Computed values

| crystal | case | method | remark | intensity-weighted band centre (harmonic) [cm^-1] |
|---|---|---|---|---|
| α-cristobalite SiO₂(101) with a single-silanol density of 4.9 nm⁻² | band of the antisymmetric C-H stretch of CH3 bonded to In (4 modes per cell) at the reacting site after the step O-SiMe3* + InMe3 → O-InMe2* + SiMe4 (earlier: SiMe3(NMe2) binds at O-H and loses NMe2 as HNMe2), cell area 1.6 nm² | rev-vdW-DF2 | such values missed their lab check in r2SCAN+rVV10; the product may have lower forms | 3053 |